Calculated properties

formula; space group; theory; density of states within about 0.2 eV of the Fermi energy [states/eV per atom]; average band velocity magnitude at EF [10⁵ m/s]
cubic WPtCuZn; F-43m; rSCAN; 0.775; 3.285